{"compound": "Zr5Sn3Si(0001) surface", "space_group": "P63/mcm", "method": "r²SCAN+rVV10", "surface formation energy [J m⁻²]": 1.94}